First-principles data

Compound; Symmetry; Theory; Remark; Alloy formation enthalpy from the Pm-3m parent compounds CoFe and CoAl [meV/atom]
Co2AlFe; #123; PW91; doubtful: it includes the strain energy of another functional's geometry; 3.560